First-principles data

- bare Cu(111), O atom (bonded to 3 Cu of the surface) of the adsorbed product of the step OH* → O* + H* (earlier: OH is adsorbed alone), coverage 1.14 per nm²: r2SCAN+rVV10 (remark: the product may have lower forms) length of the shortest bond from oxygen to surface copper 1.86 Å, distance from O to the farthest surface Cu atom bonded to it 1.89 Å, vertical distance above the highest heavy atom of the adsorbate-free surface 1.2 Å
- Cu2O(111) (clean surface), surface O atom (bonded to 3 Cu, and to Al of the adsorbate; 0.4 Å below the adsorbate-free surface's top heavy atom) beside reacted AlMe3 (split into CH3Al (on O), CH3 (on O) and CH3CuO (with CuO from the slab, with no bond to the surface)), coverage 0.81 per nm²: r2SCAN+rVV10 (remark: another termination may be more stable; the surface is metastable, as it has a lower form; includes a rearrangement of the slab; other products may be lower) min. O-Cu bond distance 1.84 Å, longest O-Cu bond distance 2.18 Å, length of the O-Al bond to the adsorbed species 1.80 Å